{"compound": "gas-phase dissociative electron attachment e⁻ + ZrCp2Cl2 → ZrCp2Cl⁻ + Cl", "method": "r2SCAN-D4//ωB97X-D3(BJ)", "remark": "not checked against measurements; a ground state's spin is unsure", "reaction threshold energy from thermochemistry at 0 K [eV]": 3.89}
{"compound": "gas-phase dissociative ionization e⁻ + TiCp(NMe2)3 → Ti(NMe2)3 + Cp⁺ + 2 e⁻", "method": "PBE0-D3(BJ)//ωB97X-D3(BJ)", "remark": "not checked against measurements", "reaction threshold energy from thermochemistry at 0 K [eV]": 11.51}
{"compound": "gas-phase dissociative ionization e⁻ + GaMe3(NH3) → GaMe2(NH3) + CH3⁺ + 2 e⁻", "method": "PBE0-D3(BJ)//ωB97X-D3(BJ)", "remark": "not checked against measurements", "reaction threshold energy from thermochemistry at 0 K [eV]": 13.22}
{"compound": "gas-phase dissociative electron attachment e⁻ + MoO(Me-amd)2 → Mo(Me-amd)2 + O⁻", "system": "Me-amd: N,N'-dimethylacetamidinato", "method": "ωB97M-V//ωB97X-D3(BJ)", "remark": "not checked against measurements", "reaction threshold energy from thermochemistry at 0 K [eV]": 5.48}
{"compound": "gas-phase dissociative ionization e⁻ + Si(OH)(OtBu)3 → Si(OH)(OtBu)2⁺ + OtBu + 2 e⁻", "method": "r2SCAN-D4//ωB97X-D3(BJ)", "remark": "not checked against measurements", "reaction threshold energy from thermochemistry at 0 K [eV]": 10.90}
{"compound": "gas-phase electron–TaH2Cl3 collision process yielding the TaH2Cl2⁺ fragment ion, a neutral Cl atom and 2 free electrons", "method": "CCSD(T)//ωB97X-D3(BJ)", "remark": "not checked against measurements", "reaction threshold energy from thermochemistry at 0 K [eV]": 11.86}
{"compound": "the gas-phase dissociative ionization e⁻ + InMe2(AsH3) → InMe(AsH3)⁺ + CH3 + 2 e⁻", "method": "r2SCAN-D4//ωB97X-D3(BJ)", "remark": "not checked against measurements", "reaction threshold energy from thermochemistry at 0 K [eV]": 7.88}
{"compound": "the gas-phase dissociative ionization e⁻ + SnCl2(C2H4) → SnCl2⁺ + C2H4 + 2 e⁻", "method": "ωB97M-V//ωB97X-D3(BJ)", "remark": "not checked against measurements", "reaction threshold energy from thermochemistry at 0 K [eV]": 10.28}
{"compound": "gas-phase electron–RuH2(CO) collision process yielding the RuH(CO)⁺ fragment ion, a neutral H atom and 2 free electrons", "method": "r2SCAN-D4//ωB97X-D3(BJ)", "remark": "not checked against measurements", "reaction threshold energy from thermochemistry at 0 K [eV]": 11.08}
{"compound": "gas-phase dissociative ionization e⁻ + ZnMe(vinyl) → Zn(vinyl) + CH3⁺ + 2 e⁻", "method": "PBE0-D3(BJ)//ωB97X-D3(BJ)", "remark": "not checked against measurements", "reaction threshold energy from thermochemistry at 0 K [eV]": 13.08}
{"compound": "gas-phase Sn(SH)2⁺ production via e⁻ + Sn(SH)3 → Sn(SH)2⁺ + SH + 2e⁻", "method": "r2SCAN-D4//ωB97X-D3(BJ)", "remark": "not checked against measurements", "reaction threshold energy from thermochemistry at 0 K [eV]": 10.05}
{"compound": "reaction SnH3(CF3)(g) + e⁻ → SnH2(CF3)⁺(g) + H⁻(g) + e⁻", "method": "ωB97M-V//ωB97X-D3(BJ)", "remark": "not checked against measurements", "reaction threshold energy from thermochemistry at 0 K [eV]": 10.45}
{"compound": "gas-phase ion-pair formation e⁻ + GeMe2 → GeMe⁺ + CH3⁻ + e⁻", "method": "CCSD(T)//ωB97X-D3(BJ)", "remark": "not checked against measurements; a structure keeps a stray imaginary mode", "reaction threshold energy from thermochemistry at 0 K [eV]": 9.69}
{"compound": "fragmentation of gaseous Sr(OH)2 into Sr(OH) and OH⁻ upon electron capture", "method": "r2SCAN-D4//ωB97X-D3(BJ)", "remark": "not checked against measurements", "reaction threshold energy from thermochemistry at 0 K [eV]": 2.74}
{"compound": "gas-phase dissociative electron attachment e⁻ + InMe(NHMe) → In(NHMe) + CH3⁻", "method": "B2GP-PLYP-D3(BJ)//ωB97X-D3(BJ)", "remark": "not checked against measurements", "reaction threshold energy from thermochemistry at 0 K [eV]": 0.77}
{"compound": "dissociative attachment of a free electron to MoCl2I (gas phase, products MoClI⁻ and Cl)", "method": "r2SCAN-D4//ωB97X-D3(BJ)", "remark": "not checked against measurements", "reaction threshold energy from thermochemistry at 0 K [eV]": 1.43}
{"compound": "the gas-phase dissociative electron attachment e⁻ + ZrCl2(OiPr) → ZrCl2⁻ + OiPr", "method": "B2GP-PLYP-D3(BJ)//ωB97X-D3(BJ)", "remark": "not checked against measurements", "reaction threshold energy from thermochemistry at 0 K [eV]": 4.01}
{"compound": "reaction CHFBr(g) + e⁻ → CFBr⁺(g) + H⁻(g) + e⁻", "method": "r2SCAN-D4//ωB97X-D3(BJ)", "remark": "not checked against measurements", "reaction threshold energy from thermochemistry at 0 K [eV]": 12.30}
{"compound": "gas-phase dissociative electron attachment e⁻ + SeMeBr → SeBr⁻ + CH3", "method": "CCSD(T)//ωB97X-D3(BJ)", "remark": "not checked against measurements", "reaction threshold energy from thermochemistry at 0 K [eV]": 0.08}
{"compound": "gas-phase dissociative electron attachment e⁻ + Al(NEtMe)3 → Al(NEtMe)2 + NEtMe⁻", "method": "B2GP-PLYP-D3(BJ)//ωB97X-D3(BJ)", "remark": "not checked against measurements", "reaction threshold energy from thermochemistry at 0 K [eV]": 3.36}
{"compound": "the gas-phase dissociative ionization e⁻ + CFClBrI → CClBrI⁺ + F + 2 e⁻", "method": "CCSD(T)//ωB97X-D3(BJ)", "reaction threshold energy from thermochemistry at 0 K [eV]": 12.11}
{"compound": "gas-phase DEA reaction IrCl(CO)3 + e⁻ → Ir(CO)3 + Cl⁻", "method": "B2GP-PLYP-D3(BJ)//ωB97X-D3(BJ)", "remark": "not checked against measurements", "reaction threshold energy from thermochemistry at 0 K [eV]": 0.47}
{"compound": "the gas-phase dissociative ionization e⁻ + CF3CHF → CF3⁺ + CHF + 2 e⁻", "system": "parent molecule: 1,2,2,2-tetrafluoroethyl radical", "method": "r2SCAN-D4//ωB97X-D3(BJ)", "remark": "not checked against measurements", "reaction threshold energy from thermochemistry at 0 K [eV]": 13.09}
{"compound": "gas-phase ion-pair formation e⁻ + ZrMe3 → ZrMe2⁺ + CH3⁻ + e⁻", "method": "r2SCAN-D4//ωB97X-D3(BJ)", "remark": "not checked against measurements", "reaction threshold energy from thermochemistry at 0 K [eV]": 9.33}
{"compound": "gas-phase dissociative ionization e⁻ + InMe3(CO) → InMe3⁺ + CO + 2 e⁻", "method": "r2SCAN-D4//ωB97X-D3(BJ)", "remark": "not checked against measurements", "reaction threshold energy from thermochemistry at 0 K [eV]": 7.97}
{"compound": "gas-phase ion-pair formation e⁻ + FeCp(SiH3)(CO)2 → Fe(SiH3)(CO)2⁺ + Cp⁻ + e⁻", "method": "ωB97M-V//ωB97X-D3(BJ)", "remark": "not checked against measurements; the double hybrid and the other functionals disagree; spin-contaminated", "reaction threshold energy from thermochemistry at 0 K [eV]": 9.46}
{"compound": "dissociative electron ionisation of isolated Ti(SH) (products: Ti⁺, SH, 2 e⁻)", "method": "B2GP-PLYP-D3(BJ)//ωB97X-D3(BJ)", "remark": "not checked against measurements", "reaction threshold energy from thermochemistry at 0 K [eV]": 9.86}
{"compound": "neutral F loss channel in DEA to gaseous CHF2CF2CHF2 leaving CHF2CF2CHF⁻ as a loosely bound complex", "system": "parent molecule: 1,1,2,2,3,3-hexafluoropropane", "method": "B2GP-PLYP-D3(BJ)//ωB97X-D3(BJ)", "remark": "not checked against measurements", "reaction threshold energy from thermochemistry at 0 K [eV]": 2.31}
{"compound": "gas-phase dissociative ionization e⁻ + InEt2 → InEt⁺ + C2H5 + 2 e⁻", "method": "B2GP-PLYP-D3(BJ)//ωB97X-D3(BJ)", "remark": "not checked against measurements", "reaction threshold energy from thermochemistry at 0 K [eV]": 7.72}
{"compound": "gas-phase DEA reaction SO2F2 + e⁻ → SOF2 + O⁻", "method": "ωB97M-V//ωB97X-D3(BJ)", "remark": "not checked against measurements", "reaction threshold energy from thermochemistry at 0 K [eV]": 2.62}
{"compound": "the gas-phase dissociative ionization e⁻ + Ru(dmbd)(CO)3 → Ru(dmbd)(CO)2 + CO⁺ + 2 e⁻", "system": "dmbd: 2,3-dimethylbutadiene", "method": "r2SCAN-D4//ωB97X-D3(BJ)", "remark": "not checked against measurements", "reaction threshold energy from thermochemistry at 0 K [eV]": 15.73}
{"compound": "fragmentation of gaseous SiCl(SH) into SiCl and SH⁻ upon electron capture", "method": "B2GP-PLYP-D3(BJ)//ωB97X-D3(BJ)", "remark": "not checked against measurements", "reaction threshold energy from thermochemistry at 0 K [eV]": 1.42}